Within RPBE-D3//r²SCAN+rVV10, aniline adsorbed on amorphous SiO2 with 4.1 Si-CH3 per nm² (coverage 0.69 per nm², intact) (remark: not checked against measurements; one small patch, and a learned potential made the glass) is found to have a ΔE<sub>ads</sub> (negative means binding) of -0.78 eV.
CH<sub>4</sub> on clean W(110) (coverage 0.88 per nm², intact) was studied in r²SCAN+rVV10, where its deformation energy of the surface equals 0.00 eV, its E(adsorbate in adsorbed geometry) − E(relaxed free adsorbate) equals 0.00 eV, its interaction energy between the distorted adsorbate and distorted surface equals -0.16 eV, its ΔE<sub>c</sub>,nl on adsorption (nonlocal dispersion term) equals -0.13 eV, its zero-point energy change upon adsorption (ΔZPE) equals 0.00 eV and its maximum harmonic frequency of the adsorbate equals 3147 1/cm.
interstitial-type H defect near the boundary of non-crystalline Al<sub>2</sub>O<sub>3</sub> on non-crystalline SiO<sub>2</sub> (2.5 Å into the amorphous Al2O3 from interface 2, bonded to 1 O at charge +1, bonded to 2 Al at charge -1) was studied in HSE06 (remark: one site in one model; this method missed its lab check), where its a<sub>iso</sub> (1H, atom with the most spin, q = 0) equals 476.6 MHz.
An In atom (neighbours O at 2.12, 2.13, 2.27 and 2.34 Å; H at 1.69 Å; nearest metal In at 3.23 Å; 1.69 Å from the defect) at interstitial H (charge -1; as H on metal; nearest metals In at 1.7 Å, Ga at 2.3 Å, In at 3.0 Å, Ga at 3.2 Å and Ga at 3.2 Å) in amorphous indium-gallium oxide (3:1 In:Ga) was studied in LAK ΔSCF on r²SCAN geometries (remark: not checked against measurements; a learned potential made the glass; the structure isn't a minimum in HSE06; usually not the lowest form at this charge; includes a lasting rearrangement of the glass; without the cell's charged background, about 0.2 eV higher per unit of positive charge), where its In 3d core-level binding energy shift relative to the In average in the defect-free film equals 0.05 eV.
the B interstitial at the coincidence interface between tetragonal MoSi<sub>2</sub>(110) and Ta-terminated TaN(0001) (WC structure) (one solute atom per 0.71 nm², matched at 4:9 surface cells, rotated by 0.1°, TaN strained by 2.8% and 2.5%) was studied in RPBE (remark: the same calculation in r2SCAN missed its lab check; an idealized interface, with no sites tried inside the TaN; the conductor would break within itself first), where its Rice-Wang change in work of separation per solute atom, solute on the TaN fracture surface (negative if embrittling) equals -0.54 eV.
Within PBEsol, the band of the antisymmetric Mo-O stretch of O bonded to two Al and Mo (mixed with the bend of OH bonded to two Al; skeletal bend at Al bonded to six O; one mode per cell) at the reacting site after the step O-H* + O-MoF5* → (O)2MoF4* + HF (earlier: MoF6 binds at O-H and loses F as HF) on hydroxylated alpha-Al<sub>2</sub>O<sub>3</sub> (0001) carrying 15.3 × 10¹⁴ bridging OH/cm² (1.4 nm² cell) (remark: not checked against measurements; the product may have lower forms; less sure, as it couples to atoms that were held) is found to have an IR intensity per cell with the field normal to the surface of 27 km/mol.
Ga at the Σ9 (221)[1-10] symmetric tilt grain boundary in fcc Al (one solute atom per 0.96 nm²) was studied in PBEsol (remark: only its sign in r2SCAN was checked against measurements), where its Rice-Wang change in work of separation per solute atom, solute at its most stable site on either fracture surface (negative if embrittling) equals -0.19 eV.
Within r²SCAN with HSE06 band edges + a polaron self-interaction correction, the point defect Be<sub>Al</sub> in α-AlF<sub>3</sub> (No. 167) (remark: such peaks were too low in GaN; this method missed its lab check on levels) is found to have an emission peak energy for radiative electron capture in charge state 0 of 4.66 eV.
Within ωB97X-D3(BJ), gaseous InMe3(PH3)⁻ (doublet, in loosely held pieces, anion of: trimethyl(phosphine)indium) is found to have a shortest In–C interatomic distance of 2.230 Å and an In–P separation of 4.165 Å.
Within HSE06 on r²SCAN+rVV10 geometries, 2L α-In<sub>2</sub>Se<sub>3</sub> (AbBcA/BaCcB, tetrahedral sides outward) (under a vertical pressure of 0.5 GPa, sites lettered from the bottom, anions in capitals) (remark: not checked against measurements; a layer's own planes slip at some shifts, so it may keep its form only by symmetry) is found to have an average electrostatic potential at the top-layer atoms relative to the bottom-layer atoms of 16.2 mV.
the gas-phase reaction HfI4 + Si(OH)(OSiH3)3 → Hf(OSi(OSiH3)3)I3 + HI (second reactant: a molecular model of a lone silanol; surface modeled: silica) was studied in ωB97M-V//ωB97X-D3(BJ) (remark: another of the model's groups binds in the highest saddle, which may lie too low), where its Eckart tunnelling correction κ for the highest-energy TS at 100 °C equals 1, its Eckart tunnelling correction κ for the highest-energy TS at 200 °C equals 1, its Eckart tunnelling correction κ for the highest-energy TS at 300 °C equals 1 and its Eckart tunnelling correction κ for the highest-energy TS at 400 °C equals 1.
Within ωB97M-V/SMD//B3LYP-D4 with no outer waters and a literature proton hydration energy, the aqueous half-reaction [Ir(NH3)2(H2O)4]⁴⁺ + e⁻ ⇌ [Ir(NH3)2(H2O)4]³⁺ (remark: this method missed its lab check; the method's mean absolute error on like measurements is 0.49 V) is found to have a standard redox potential (vs. SHE) of 3.29 V.
the third transition state in the aqueous cleavage of the Ti-N bond of Ti(OH)3-NH2 (a cluster model of the oxidised surface of a nitride of Ti) by HCl (3 further explicit waters, etchant at 1 mol/L, its parts already together, a path on which the metal first binds the new group; at this point: Ti-N breaks) was studied in B3LYP-D4/C-PCM, where its d(Ti–N) for the bond to the leaving group equals 2.966 Å and its imaginary frequency (absolute value) equals 142 1/cm.
the gas-phase ion-pair formation e⁻ + Hf(OMe)3(SMe) → Hf(OMe)2(SMe)⁺ + OCH3⁻ + e⁻ was studied in r²SCAN-D4//ωB97X-D3(BJ) (remark: not checked against measurements), where its thermodynamic threshold energy at 0 K equals 9.62 eV.
Within r²SCAN with spin–orbit coupling + Boltzmann transport with a constant mean free path, Nb3Au2 (I4/mmm) (r2SCAN structure) (remark: the same calculation in r2SCAN missed its lab check) is found to have an ordinary R<sub>H</sub> at 295 K (H ∥ a, low-field limit, negative if electron-like) of 1.05 ×10⁻¹⁰ m³/C, a low-field ordinary R<sub>H</sub> (295 K, H ∥ c) of 1.77 ×10⁻¹⁰ m³/C and a direction-averaged initial slope dρ_H/dB of the ordinary Hall resistivity at 295 K (negative if electron-like) of 1.29 ×10⁻¹⁰ m³/C.
Within PBEsol, the amorphous phase of CoAl (melt-quenched, begun with parallel moments) (remark: a learned potential made the glass) is found to have an approximate fractional Co character of the projected DOS at ε<sub>F</sub> of 98 % and an approximate fractional Al character of the projected DOS at ε<sub>F</sub> of 2 %.